Q: What does PBE+rVV10L give for LaCu$_{3}$Sn$_{2}$ (P6/mmm, no. 191)?
A: The density of states within about 0.2 eV of the Fermi level is 0.509 states/eV per atom.

Q: What does r2SCAN give for Sn$_{2}$HfTiO$_{6}$ (I4mm, no. 107)?
A: The density is 6.786 g/cm³, the mean distance to the nearest neighbour is 1.993 Å, the lattice constant a is 5.523 Å, the lattice constant c is 8.980 Å and the mean distance from the Sn site to its 4 nearest neighbours is 2.373 Å.

Task: estimate the PET-OMAD-S (machine-learned potential) result for fluorite-type ScH$_{2}$ (+1% equibiaxial strain in (001)).
Answer: lowest optical phonon at the zone centre (negative if imaginary) 1028 cm⁻¹

Q: What does MACE-MPA-0 (machine-learned potential) give for Ag2CoSn (Fm-3m)?
A: The elastic constant C11 is 84.01 GPa, the elastic constant C12 is 102.7 GPa and the elastic constant C44 is 44.79 GPa.

Task: estimate the GW (G0W0@PBE) result for TaSbO$_{5}$ (Pm, no. 6).
Answer: theoretical band gap 3.28 eV

Q: What does PBE+U give for SrCuNiF$_{6}$ (P$\bar{3}$1c, no. 163)?
A: The lattice constant a is 5.347 Å and the lattice constant c is 10.50 Å.

Q: What does PBE+U give for KMnTiF7 (Cmcm)?
A: The lattice constant a is 6.548 Å, the lattice constant b is 10.72 Å and the lattice constant c is 8.108 Å.

Q: What does SevenNet-l3i5 (machine-learned potential) give for LiGaVS$_{4}$ (Imma, no. 74)?
A: The bulk modulus is 58 GPa.

Q: What does r²SCAN+D3(BJ) give for Cu2InScO4 (P-3m1) (on the lattice of Cu2InAlO4)?
A: The shear modulus (Hill average) is 31.18 GPa, the Young's modulus (Hill average) is 89.38 GPa, the elastic constant C11 is 284.5 GPa, the elastic constant C12 is 142.8 GPa and the elastic constant C13 is 178.3 GPa.

Q: What does LDA give for Ge3N4 (Fd-3m) (on the lattice of Si3N4)?
A: The hole mass (harmonic mean over directions) is 0.886 m_e.

Q: What does rev-vdW-DF2 give for Pb$_{3}$HgTe$_{4}$ (R3m, no. 160)?
A: The formation energy is -0.11 eV per atom.

Q: What does PBEsol give for Ba2ZnWO6 (Fm-3m)?
A: The static dielectric constant is 29.8.
When it is measured, the static permittivity is 29.1 (ceramic, at 6.8 GHz, sintered at 1330 C).

Task: estimate the HSE06 result for NaCu$_{3}$OS (R3m, no. 160).
Answer: theoretical band gap 3.26 eV

Q: What does GLLB-SC give for ordered GeSe$_{0.5}$Te$_{0.5}$ (Cm, no. 8)?
A: The theoretical band gap is 0.88 eV.

Q: What does optB88-vdW give for SrGeCl$_{4}$ (P4/nmm, no. 129)?
A: The theoretical band gap is 3.10 eV.

Task: estimate the PBE result for Hf$_{2}$SnO$_{6}$ (P$\bar{3}$m1, no. 164) (remark: doubtful: it includes the strain energy of another functional's geometry).
Answer: formation energy -2.74 eV per atom

Q: What does PBE give for VNbO$_{4}$ (P2$_{1}$/c, no. 14) (FM)?
A: The density of states within about 0.4 eV of the Fermi level is 0.425 states/eV per atom, the spin polarisation near the Fermi level is 82.50 % and the largest spin moment on one atom is 1.688 μB.

Q: What does PBE+D3 give for B$_{2}$NAs (Cmm2, no. 35)?
A: The theoretical band gap is 0.20 eV.

Task: estimate the PBE+D3(BJ) result for In$_{3}$GaSe$_{2}$S$_{2}$ (P3m1, no. 156) (-3% equibiaxial strain in (0001)).
Answer: mean electron effective mass 0.14 electron masses

Task: estimate the GW (G0W0@LDA) result for PbS (Fm-3m) (on the lattice of PbSe).
Answer: theoretical band gap 1.24 eV
In the lab, unstrained PbS (Fm-3m) shows a band gap of 0.41 eV (direct).

Q: What does PET-MAD-S 1.6 (machine-learned potential) give for Cu$_{2}$TlSe$_{2}$ (I4/mmm, no. 139)?
A: The volume is 21.2 Å³ per atom.

Q: What does PET-MAD-S 1.6 (machine-learned potential) give for InBTeF$_{4}$ (F$\bar{4}$3m, no. 216)?
A: The volume is 15.3 Å³ per atom.

Task: estimate the MACE-MPA-0 (machine-learned potential) result for Se (Pm$\bar{3}$m, no. 221) (+2.4% equibiaxial strain in (001)).
Answer: energy relative to the unstrained cell 8.276 meV/atom and mean in-plane stress, positive in tension 2.436 GPa

Task: estimate the LDA result for ordered Hf$_{0.6}$Zr$_{0.4}$O$_{2}$ (I4/mmm, no. 139) (remark: doubtful: it includes the strain energy of another functional's geometry).
Answer: formation energy -3.89 eV per atom

Task: estimate the PBEsol result for ScPb2NbO6 (Pmm2) (+1% uniaxial strain along [010]).
Answer: energy relative to the unstrained cell 0.707 meV/atom and uniaxial stress, positive in tension 1.709 GPa

Q: What does LDA give for ordered Ta$_{0.5}$Nb$_{0.5}$C (P$\bar{6}$m2, no. 187) (+1.6% equibiaxial strain in (0001))?
A: The strain normal to the (0001) plane is -0.484 %.

Q: What does r2SCAN give for Bi$_{2}$WO$_{6}$ (Cmce, no. 64) (uniaxial strain ∥ [001]: +2%)?
A: The theoretical smallest direct gap is 1.226 eV.

Q: What does MACE-MPA-0 (machine-learned potential) give for KLuTi$_{2}$O$_{6}$ (Amm2, no. 38)?
A: The formation energy is -3.12 eV per atom.

Task: estimate the PBEsol result for TaPtSi (F-43m).
Answer: volume 17.6 Å³ per atom

Q: What does r2SCAN give for a 2D sheet of WMoS$_{2}$Te$_{2}$ (biaxial in-plane strain ε = +1.2%)?
A: The mean distance to the nearest neighbour is 2.513 Å, the height between the outermost atoms is 3.629 Å, the shortest distance from W to its first shell of neighbours is 2.393 Å and the longest distance from W to its first shell of neighbours is 2.393 Å.

Q: What does PET-OMat-S (machine-learned potential) give for VF2Cl (P4/mmm) (+1% biaxial strain in the (110) plane)?
A: The energy relative to the unstrained cell is 1.287 meV/atom and the mean in-plane stress, positive in tension is 1.122 GPa.

Task: estimate the PBEsol result for Na$_{2}$PtH$_{6}$ (Fm$\bar{3}$m, no. 225).
Answer: static dielectric constant 7.2